DFT results

Sr3GeO (Pnma, #62) was studied in r2SCAN+rVV10, where its off-diagonal share of the phonon thermal conductivity at 300 K (r2SCAN including dispersion interactions) equals 16 %, its mean fractional phonon linewidth ⟨Γ/ω⟩ at T = 300 K from vdW-corrected r²SCAN equals 2.7 %, its Λ50 at 300 K (phonon BTE, r2SCAN) equals 6.1 nm, its isotropic average of the lattice thermal conductivity tensor at 300 K without isotopic disorder (phonon Boltzmann equation, r2SCAN meta-GGA) equals 1.99 W m⁻¹ K⁻¹, its proportion of heat-carrying phonon scattering due to four-phonon interactions in an r2SCAN BTE calculation at 300 K equals 13 % and its κL along the highest-κ direction at 300 K (r2SCAN, BTE) equals 2.06 W m⁻¹ K⁻¹. Within r2SCAN+rVV10, BiCuSe2 (Pnma, #62) is found to have an off-diagonal share of the phonon thermal conductivity at 300 K (r2SCAN including dispersion interactions) of 7 %, a mean fractional phonon linewidth ⟨Γ/ω⟩ at T = 300 K from vdW-corrected r²SCAN of 4.6 %, a Λ50 at 300 K (phonon BTE, r2SCAN) of 45.5 nm, an isotropic average of the lattice thermal conductivity tensor at 300 K without isotopic disorder (phonon Boltzmann equation, r2SCAN meta-GGA) of 1.50 W m⁻¹ K⁻¹, a proportion of heat-carrying phonon scattering due to four-phonon interactions in an r2SCAN BTE calculation at 300 K of 17 % and a κL along the highest-κ direction at 300 K (r2SCAN, BTE) of 2.22 W m⁻¹ K⁻¹.